| Formula | System | Theory | Remark | Result |
|---|---|---|---|---|
| a 5-atom Ni cluster on Ir(111) | lowest form found, unreacted with the surface | RPBE | the same calculation in r2SCAN+rVV10 missed its lab check | average adatom–adatom binding energy per atom of the cluster, isolated-adatom reference (positive = attractive) 0.27 eV; binding energy of one atom to the rest of the adsorbed cluster, relative to an isolated adatom (positive if bound) 0.59 eV; formation energy per atom with respect to bulk metal 0.35 eV; average binding energy per atom of the supported cluster, free-atom reference (positive = bound) 3.78 eV; splitting energy into 3-atom + 2-atom adsorbed clusters 0.67 eV |
| 5-atom Mn cluster on bare β-Mo2N(001) | lowest total energy among the structures sampled, no cluster-surface reaction | PBEsol | the same calculation in r2SCAN+rVV10 missed its lab check; rests on an intact structure that is metastable against reacting with the surface | average adatom–adatom binding energy per atom of the cluster, isolated-adatom reference (positive = attractive) 0.38 eV; binding energy of one atom to the rest of the adsorbed cluster, relative to an isolated adatom (positive if bound) 0.44 eV; average binding energy per atom of the supported cluster, free-atom reference (positive = bound) 3.74 eV; splitting energy into 3-atom + 2-atom adsorbed clusters 1.13 eV |
| Rh_2 cluster adsorbed on Al(111) | putative ground state, reactive adsorption included | RPBE | the same calculation in r2SCAN+rVV10 missed its lab check; it reacts with the surface, and a lower structure may well be missing | average adatom–adatom binding energy per atom of the cluster, isolated-adatom reference (positive = attractive) 0.16 eV |
| monolayer MoSe2 with an adsorbed Zn_2 cluster | lowest total energy among the structures sampled, no cluster-surface reaction | HSE06+D3(BJ)//r2SCAN+rVV10 | the same calculation in r2SCAN+rVV10 missed its lab check | average adatom–adatom binding energy per atom of the cluster, isolated-adatom reference (positive = attractive) -0.06 eV; binding energy of one atom to the rest of the adsorbed cluster, relative to an isolated adatom (positive if bound) -0.11 eV; average binding energy per atom of the supported cluster, free-atom reference (positive = bound) 0.39 eV |
| cluster of 6 Pt atoms on pristine, unpassivated wurtzite ZnO(10-10) | lowest total energy among the structures sampled, no cluster-surface reaction | rev-vdW-DF2 | the same calculation in r2SCAN+rVV10 missed its lab check; the intact adatom is only metastable; rests on an intact structure that is metastable against reacting with the surface | average adatom–adatom binding energy per atom of the cluster, isolated-adatom reference (positive = attractive) 1.45 eV; binding energy of one atom to the rest of the adsorbed cluster, relative to an isolated adatom (positive if bound) 2.00 eV |
| adsorbed titanium cluster of 3 atoms on clean RuAl(110) | lowest total energy among the structures sampled, no cluster-surface reaction | PBEsol | the same calculation in r2SCAN+rVV10 missed its lab check | average adatom–adatom binding energy per atom of the cluster, isolated-adatom reference (positive = attractive) -0.23 eV; binding energy of one atom to the rest of the adsorbed cluster, relative to an isolated adatom (positive if bound) -0.46 eV; formation energy per atom with respect to bulk metal -0.52 eV; average binding energy per atom of the supported cluster, free-atom reference (positive = bound) 6.34 eV |
| Ru_3 on Ge(100)-(2×1) fully terminated by H at one H per dimer atom | putative ground state, reactive adsorption included | r2SCAN+rVV10 | this method missed its lab check; it reacts with the surface, and a lower structure may well be missing | average adatom–adatom binding energy per atom of the cluster, isolated-adatom reference (positive = attractive) 0.64 eV |
| Sb_3 cluster on the clean Ta-terminated θ-TaN(0001) surface | lowest total energy among the structures sampled, no cluster-surface reaction | PBEsol | the same calculation in r2SCAN+rVV10 missed its lab check | average adatom–adatom binding energy per atom of the cluster, isolated-adatom reference (positive = attractive) -0.11 eV; binding energy of one atom to the rest of the adsorbed cluster, relative to an isolated adatom (positive if bound) 0.03 eV; average binding energy per atom of the supported cluster, free-atom reference (positive = bound) 5.19 eV |
| adsorbed manganese cluster of 2 atoms on clean RuO2(110) | lowest total energy among the structures sampled, no cluster-surface reaction | RPBE | the same calculation in r2SCAN+rVV10 missed its lab check; the slab's magnetism may be an artefact | average adatom–adatom binding energy per atom of the cluster, isolated-adatom reference (positive = attractive) -0.17 eV; binding energy of one atom to the rest of the adsorbed cluster, relative to an isolated adatom (positive if bound) -0.34 eV; average binding energy per atom of the supported cluster, free-atom reference (positive = bound) 2.98 eV |
| a 5-atom Mg cluster on Si(100)-(2×1), with one H on each dimer atom | lowest form found, unreacted with the surface | r2SCAN+rVV10 | this method missed its lab check; the intact adatom is only metastable; a larger cell may hold a lower, longer shape; rests on an intact structure that is metastable against reacting with the surface | average adatom–adatom binding energy per atom of the cluster, isolated-adatom reference (positive = attractive) 0.33 eV; binding energy of one atom to the rest of the adsorbed cluster, relative to an isolated adatom (positive if bound) 0.33 eV |
| 2-atom Ru cluster on bare C54 TiSi2, (001) face | putative ground state, reactive adsorption included | PBEsol | the same calculation in r2SCAN+rVV10 missed its lab check; may include a change of the surface itself; it reacts with the surface, and a lower structure may well be missing; the thin slab distorts; the surface is metastable, as it has a lower form | average adatom–adatom binding energy per atom of the cluster, isolated-adatom reference (positive = attractive) 0.46 eV |
| a 2-atom Al cluster on bare TiC(100) | lowest form found, unreacted with the surface | RPBE | the same calculation in r2SCAN+rVV10 missed its lab check | average adatom–adatom binding energy per atom of the cluster, isolated-adatom reference (positive = attractive) 0.18 eV; binding energy of one atom to the rest of the adsorbed cluster, relative to an isolated adatom (positive if bound) 0.35 eV; formation energy per atom with respect to bulk metal 0.72 eV; average binding energy per atom of the supported cluster, free-atom reference (positive = bound) 2.44 eV |